Computed values

With PBEsol, we obtain for the (11-20) facet of sudburyite (PdSb) (P63/mmc) (12.3 Å film) an average nearest-neighbor distance of 2.675 Å, a height difference between the highest and lowest nuclei in the film of 10.22 Å and a shortest interatomic distance d_min of 2.602 Å. Calculations on Cu_Mg (site 2 of 2) in Zn2MgO3 (P3m1) (1 in 6) with PBE+D3 yield a calculated energy separation between the highest filled and lowest empty states of 1.069 eV. With PBEsol, we obtain for a (110)-oriented ordered Si0.5Ge0.5O2 surface (I41md) (4.3 Å film) a surface energy γ of 1.08 J m⁻². Calculations on the (001) surface of SrPtSi (P213) (9.7 Å film) with PET-MAD-S 1.6 (machine-learned potential) yield a surface energy γ of 1.15 J m⁻². With SevenNet-0 (machine-learned potential), we obtain for Ti_Y (site 3 of 4) in InYN2 (Imm2) (1 in 8) a ΔE_sub of 1.01 eV. Calculations on Mo substituting for Zr in AuBe5-type ZrNi5 (F-43m) (1 in 4) with SevenNet-l3i5 (machine-learned potential) yield a ΔE_sub of 2.36 eV. With PBE+D3(BJ), we obtain for Cl_O (next to 3 Sn) in SnHfO4 (P-3m1) (1 in 16) an a of 3.268 Å, a lattice constant c of 9.850 Å, an average distance from the dopant site to its 3 nearest neighbors of 2.684 Å and a volumetric strain based on volume per atom of 10.04 %. Calculations on ordered Na0.5Li0.5Ta0.5Nb0.5O3 (R3) with r²SCAN yield a compression modulus of 120 GPa. Calculations on a (100)-oriented NbYO4 surface (P21) (15.3 Å film) with SevenNet-l3i5 (machine-learned potential) yield a surface energy γ of 0.86 J m⁻². With LDA, we obtain for C_i[0] in Ta3B2 (P4/mbm) (30-atom cell, B-rich) (remark: doubtful: it includes the strain energy of another functional's geometry) a defect formation enthalpy ΔH_f of 1.41 eV. With PBE, we obtain for a (11-20)-oriented PdBeF6 surface (R-3) (9.6 Å film) a calculated bandgap energy of 0.39 eV. Calculations on CoPtNiAl3 (Amm2) with PBEsol yield a volume per atom of 12.5 A^3/atom. Calculations on ZnCdSn2O6 (Cm) with MACE-MPA-0 (machine-learned potential) yield a Debye temperature from elastic constants of 408.2 K. With HSEsol, we obtain for In_Mo (next to 6 Te) in ordered W0.5Mo0.5STe (P3m1) (16.7% In) a calculated energy separation between the highest filled and lowest empty states of 0.000 eV. With SevenNet-l3i5 (machine-learned potential), we obtain for Pt2Cu2Te3S (I4/mmm) (remark: doubtful: the cell and its end members may not have kept one structure) an alloy formation enthalpy from the P4/mmm parent compounds PtCuTe2 and PtCuS2 of 42.80 meV per atom. With r²SCAN, we obtain for a (11-20)-oriented GaInSe3 surface (R3c) (6.8 Å film) a valence band maximum below the vacuum level of 6.06 eV.